Computed values

Within HSE06, Sr16LuSc15O40 (Cm) is found to have a calculated least direct gap of 5.44 eV and a calculated band gap with spin-orbit coupling of 5.33 eV. Within r2SCAN, Ti₁₂Ga₈N₃ (R32) is found to have a formation energy of -0.87 eV per atom. Within r2SCAN, Sc₆CuAl₃ (P2₁/m) is found to have a bulk modulus of 76 GPa. Within r2SCAN, FeGa₃₅N₃₆ (P3m1) is found to have a shear modulus of 112 GPa and a Young's modulus of 282 GPa. TiGeO4 (Cmcm) was studied in r2SCAN, where its shear modulus equals 65 GPa and its Young's modulus equals 162 GPa. Within r2SCAN, the YRh₁₆Pt₇ (11-2) surface (Cm) is found to have a surface energy of 2.27 J/m². Ga in an interstitial position (Gaᵢ) in Sc₂In₄O₉ (P-3c1) was studied in r2SCAN, against HSE06's band edges, where its defect's deepest level, from the nearer band edge equals 0.38 eV. Within r2SCAN+rVV10, a neutral S monovacancy (V_S) in Bi₄Te₃S₃ (R3m) is found to have a change of the net moment by a vacancy of 0.00 μB. Within r2SCAN, BaGdO₃ (R-3c) is found to have a volume of 16.7 Å³ per atom. the Ca₃Pd₇Si₄ (20-1) surface (C2/m) was studied in r2SCAN, where its surface energy equals 1.04 J/m². SrNiZr₇O₁₆ (P1) was studied in r2SCAN0 (remark: the magnetic order is undecided), where its net magnetic moment equals 0.08 μB per atom. A neutral Si vacancy in LaIrSi3 (I4mm) was studied in r2SCAN, where its energy of a vacancy of the most electronegative element equals 1.83 eV and its change of the net moment by a vacancy equals 0.00 μB. Within r2SCANh, TaGe2 (P6222) is found to have a density of 11.35 g/cm³ and an energy above competing phases of 28 meV/atom. In the lab, it shows a density of 11.392 g/cm³ (CrSi2 type, X-ray density). Li2IrGa (F-43m) was studied in the RPA on formation and cohesion (on r2SCAN's orbitals), where its formation energy by the RPA equals -0.40 eV per atom and its cohesive energy by the RPA equals 3.60 eV per atom. Within an optimally tuned hybrid (PBE-based, with a spin-orbit correction), CsK(ClO₄)₂ (P2₁/m) is found to have a calculated excess of the least direct gap over the band gap, by the optimally tuned hybrid of 0.00 eV. CuHg₂AlSe₄ (I-42m) was studied in r2SCAN+rVV10, where its net magnetic moment equals 0.00 μB per atom.